DFT results

Within r2SCAN meta-GGA, Ir self-diffusion in bulk fcc Ir (remark: this method missed its lab check) is found to have a formation energy of the Ir vacancy of 1.67 eV and a formation energy of the Ir self-interstitial of 9.38 eV.